Simulation summary

With DFT (r2SCAN), we obtain for La3Pt2Si3 (space group Cmcm) a ΔEf of -1.12 eV/atom.

With DFT (r2SCAN), we obtain for Ca2Mg5Ag5 (space group Pmmm) a ΔEf of -0.19 eV/atom.

Calculations on Zr4TaRu5 (space group P4/mmm) with DFT (r2SCAN) yield a ΔEf of -0.64 eV/atom.

Calculations on ScTaNi2Pt4 (space group Pmm2) with DFT (r2SCAN) yield a ΔEf of -0.77 eV/atom.

With DFT (r2SCAN), we obtain for Sc6RhAl3 (space group P21/m) a ΔEf of -0.49 eV/atom.

With DFT (r2SCAN), we obtain for PbGaTaO5 (space group C2/c) a ΔEf of -2.37 eV/atom.

Calculations on SrAgZn3 (space group Cmcm) with DFT (r2SCAN) yield a ΔEf of -0.22 eV/atom.

Calculations on Rb2CeNpO6 (space group Fm-3m) with r2SCAN+U yield a ΔEf of -2.94 eV/atom.

With DFT (r2SCAN), we obtain for LaCoRh2B (space group P4/mmm) a ΔEf of -0.49 eV/atom.

Calculations on Sr2Ga3Ge (space group Fmmm) with DFT (r2SCAN) yield a ΔEf of -0.65 eV/atom.

With DFT (r2SCAN), we obtain for Zr3Au4Al2 (space group C2/m) a ΔEf of -0.65 eV/atom.

Calculations on RhZnIn2 (space group P6_3/mmc) with DFT (r2SCAN) yield a ΔEf of -0.33 eV/atom.